Simulation summary

Q: What does DFT (r2SCAN) give for Mg dissolved interstitially in a-SiCN:H with 39% H (charge state 0, ground-state site in each structural model, averaged over models) (remark: this method missed its lab check; the glass is a bond-switching model)?
A: The NN distance around Mg is 1.90 Å.

Q: What does DFT (r2SCAN) give for an extra Mg atom in amorphous SiO2 (charge 0, mean over cells' lowest sites) (remark: this method missed its lab check; a learned potential made the glass)?
A: The NN distance around Mg is 1.83 Å.

Task: estimate the DFT (r2SCAN) result for Mg_i at a pure-edge threading dislocation with b = 1/3⟨11-20⟩ in hexagonal GaN (gallium(III) nitride) [P6<sub>3</sub>mc, No. 186] (Burgers vector 1/3⟨11-20⟩, line along [0001], glide plane (1-100), core structure: 5/7 ring, one defect per 10.4 Å of line).
Answer: d<sub>NN</sub>(Mg) at the dislocation core, q = 0 2.08 Å, q_Löwdin(Mg) at the dislocation core, defect charge q = 0 1.61 e, separation between the most favourable binding site and the centre of the dislocation core in charge state 0 3.7 Å and percentage excess in Voronoi volume, in the pristine core, at its preferred site in charge state 0 13.0 %